compound  symmetry  functional  remark  result  measured
Ag3Zn12Al  P4/mmm  DFT-r2SCAN  -  imaginary part of the dielectric constant due to interband transitions at 0.5 eV 106; imaginary part of the dielectric constant due to interband transitions at 0.75 eV 95; imaginary part of the dielectric constant due to interband transitions at 1 eV 65; imaginary part of the dielectric constant due to interband transitions at 1.25 eV 37; imaginary part of the dielectric constant due to interband transitions at 1.5 eV 22; imaginary part of the dielectric constant due to interband transitions at 2 eV 12  -
Na2PdIn2O6  C2/m  DFT-r2SCAN  -  r2SCAN gap without SOC 2.31 eV  -
monoclinic ordered Cs1.5Rb0.5TlBr3  No. 12  r2SCAN+rVV10  -  cesium 5p occupation number per atom 6.0; occupied Cs 5p band center relative to the valence band maximum -7.02 eV; rubidium 4p occupation number per atom 6.0; occupied Rb 4p band center relative to the valence band maximum -9.34 eV; thallium 6s occupation number per atom 2.0; occupied Tl 6s band center relative to the valence band maximum -3.26 eV  -
hexagonal HfVInC  No. 186  DFT-r2SCAN  -  centre of gravity of the occupied In 5p states with respect to the Fermi energy -3.10 eV; carbon 2p occupation number per atom 3.3; centre of gravity of the occupied C 2p states with respect to the Fermi energy -4.08 eV  -
hexagonal YPt3Cu2  No. 191  DFT-r2SCAN  -  ρλ along the worst axis 14.7 ×10⁻¹⁶ Ω m²  -
monoclinic SrBiMn2O6  No. 8  r2SCAN+U  metallic, and in good metals electrons carry most of the heat  bulk-to-shear modulus ratio 1.88; vl 5.84 km s⁻¹; speed of sound (transverse waves) 3.26 km s⁻¹; Debye-averaged speed of sound 3.63 km s⁻¹; θD 475 K; minimum lattice contribution to the thermal conductivity 1.3 W m⁻¹ K⁻¹  -
tetragonal La2Bi2OS4F  No. 115  DFT-r2SCAN  -  electric field gradient Vzz at La -10.8 ×10²¹ V/m²; asymmetry parameter of the electric field gradient at La 0.62; modulus of the lanthanum nuclear quadrupole coupling e²Qq/h 53.9 MHz; La NQR frequency ν_NQR (highest line) 11.1 MHz; electric field gradient Vzz at Bi 23.8 ×10²¹ V/m²; asymmetry parameter of the electric field gradient at Bi 0.07  -
monoclinic BaCuInP2  No. 12  r2SCAN + SOC  -  bandgap (r2SCAN, SOC included) 0.45 eV  -
triclinic C10H12ClNO3S  No. 2  r2SCAN+rVV10  -  DOS effective mass md* of the conduction band 5.5 m_0; NC (300 K) 3.2e+20 per cm³; gap to the next-higher conduction band 0.19 eV; mh* 15 m_0; effective hole mass for density of states calculations 10 m_0; effective density of states for holes at T = 300 K 8.1e+20 per cm³  -
monoclinic K3BiNp2Se6  No. 12  r2SCAN+rVV10  -  mean atomic volume 30.3 Å³/atom  -
orthorhombic Y2NiRh2  No. 71  DFT-r2SCAN  -  imaginary part of the dielectric constant due to interband transitions at 0.5 eV 56; imaginary part of the dielectric constant due to interband transitions at 0.75 eV 40; imaginary part of the dielectric constant due to interband transitions at 1 eV 30; imaginary part of the dielectric constant due to interband transitions at 1.25 eV 28; imaginary part of the dielectric constant due to interband transitions at 1.5 eV 30; imaginary part of the dielectric constant due to interband transitions at 2 eV 24  -
orthorhombic K2CuTaS4  No. 70  r2SCAN+rVV10  -  conduction-band effective mass 2.10 m_0  -
monoclinic NaTiBr4  No. 10  r2SCAN+U+rVV10  -  average volume of sodium atoms by Bader partitioning 9.2 Å3; average volume of titanium atoms by Bader partitioning 10.6 Å3; average volume of bromine atoms by Bader partitioning 37.1 Å3  -
Pt9Zn2Ga  P4/mmm  DFT-r2SCAN  -  ε′(633 nm) 5.3; imaginary part of the dielectric constant at a wavelength of 633 nm 29  -
PtCu5Au6  Immm  DFT-r2SCAN  -  volume-normalized absorption cross section of a small nanosphere in water (400–700 nm) 26 μm²/μm³; volume-normalized absorption cross section of a small nanosphere in water (700–1350 nm) 3.6 μm²/μm³  -
tetragonal Sr2AcGaO5  No. 140  DFT-HSE06  -  calculated minimum direct band gap 4.94 eV; calculated Eg (with SOC) 4.92 eV; calculated minimum direct band gap with spin-orbit coupling 4.92 eV  -
scheelite-type CaMoO4  No. 88  DFT-r2SCAN  -  shear modulus 40.8 GPa; Young's modulus 105 GPa; ν 0.29; density ρ 4.27 g/cm3; inverse volume compressibility 84.1 GPa; universal anisotropy factor AU 0.31  shear modulus = 40 GPa (tetragonal, single crystal, 298 K, Hill average of single-crystal constants, adiabatic, ultrasonic pulse), Young's modulus = 103 GPa, Poisson's ratio = 0.291 (293 K, Hill average from single-crystal elastic constants), density = 4.256 g/cm³ (powellite, tetragonal, X-ray), bulk modulus = 83 GPa
tetragonal Zr4PdSn  No. 124  DFT-r2SCAN  -  tin 5p occupation number per atom 3.0; centre of gravity of the occupied Sn 5p states with respect to the Fermi energy -2.92 eV  -
trigonal RbIrCdH6  No. 149  DFT-r2SCAN  -  mean atomic volume 14.2 Å³/atom  -
Rh6Zn2B  Fm-3m  DFT-r2SCAN  -  ε′(633 nm) -16; imaginary part of the dielectric constant at a wavelength of 633 nm 16  -
orthorhombic TlRa2Ca3Cu4O11  No. 25  DFT-r2SCAN  -  oxygen 2p occupation number per atom 5.2; centre of gravity of the occupied O 2p states with respect to the Fermi energy -2.37 eV  -
paraelectric hexagonal YGaO3  -  r2SCAN shifted to the HSE06 gap  -  static refractive index n(0) 1.91; electronic contribution to the dielectric constant 3.63; RI at 589 nm 1.94; birefringence in the long-wavelength limit 0.024; optical anisotropy Δn (589 nm) 0.025; Abbe number 43  -
CuPdSe  C2/m  DFT-r2SCAN  -  electronic DOS at the Fermi energy 0.50 per eV per atom  -
tetragonal NbMnPd2  No. 123  DFT-r2SCAN  -  average volume of niobium atoms by Bader partitioning 14.1 Å3; average volume of manganese atoms by Bader partitioning 11.9 Å3; average volume of palladium atoms by Bader partitioning 17.4 Å3  -